Simulation summary

| Compound | Functional | Remark | Result |
|---|---|---|---|
| a single W adatom on W(110) with In in a quarter of its top layer | r2SCAN+rVV10 | the added element's arrangement is assumed | distance to the nearest W atom (at the easiest hop's saddle) 2.30 Å; height above the clean surface's outermost atom (at the easiest hop's saddle) 1.47 Å; Bader charge (at the easiest hop's saddle) -0.02 e; magnitude of its Hirshfeld spin moment (at the easiest hop's saddle) 2.28 μB |
| a single Cu adatom on two layers of pseudomorphic W on Mo(110) | r2SCAN+rVV10 | the added element's arrangement is assumed | distance to the nearest W atom (at its lowest site) 2.50 Å; height above the clean surface's outermost atom (at its lowest site) 1.90 Å; Bader charge (at its lowest site) -0.22 e; magnitude of its Hirshfeld spin moment (at its lowest site) 0.00 μB |
| isolated Co adatom on one W layer pseudomorphic with Ru(0001) | r2SCAN+rVV10 | functionals disagree on its spin; the added element's arrangement is assumed | distance to the nearest W atom (at its lowest site) 2.46 Å; height above the clean surface's outermost atom (at its lowest site) 1.89 Å; Bader charge (at its lowest site) -0.12 e; magnitude of its Hirshfeld spin moment (at its lowest site) 2.04 μB |
| one W atom adsorbed on bare β-Mo₂N-type tetragonal W₂N(001) | rev-vdW-DF2 | the adatom is metastable, as it's lower once it enters or rearranges the surface; the surface is metastable, as it has a lower form | distance to the nearest W atom (at its lowest site) 2.55 Å; height above the clean surface's outermost atom (at its lowest site) 1.36 Å; Bader charge (at its lowest site) -0.12 e; magnitude of its Hirshfeld spin moment (at its lowest site) 0.00 μB |